{"compound": "formation of CH3B(CH3)SiCl2CH3 from B(CH3)3 and SiCl2 via gas-phase insertion", "method": "r²SCAN-D4 on a saddle from the learned potential OrbMol-v2", "remark": "not checked against measurements; DFT didn't confirm this saddle", "electronic energy of the singlet transition state relative to the separated reactants [kJ/mol]": -30.7}
{"compound": "formation of CrO2(SiCl3)Cl from CrO2Cl2 and SiCl2 via gas-phase insertion", "method": "PBE0-D3(BJ) on a saddle from the learned potential OrbMol-v2", "remark": "not checked against measurements; DFT didn't confirm this saddle", "electronic energy of the singlet transition state relative to the separated reactants [kJ/mol]": -14.7}